* reaction Ti(NH3)(Cp)* → Ti(Cp)* + NH3* on N/Ti-terminated TiN(100): harmonic transition-state theory on optB88-vdW//rev-vdW-DF2 (remark: the same calculation in rev-vdW-DF2 missed its lab check on barriers; the saddle has no imaginary mode on a rigid slab) log10 of the forward rate constant in s⁻¹ (200 °C) 7.8, log10 of the forward rate constant in s⁻¹ (300 °C) 8.7, log10 of the forward rate constant in s⁻¹ (400 °C) 9.3, log10 of the backward rate constant in s⁻¹ (300 °C, per site at unit coverages) 9.8
* Ni2Si [Pnma], (101) surface, outer planes as cut: Ni/Ni/Ni/Si at depths of 0.0/0.3/0.4/0.7 Å, axes: 5.0 × 3.7 × 7.0 Å: r2SCAN+rVV10//rev-vdW-DF2 (remark: not checked against measurements) work function 4.81 eV [expt.: Ni2Si (Pnma): work function 4.79 eV (polycrystal)]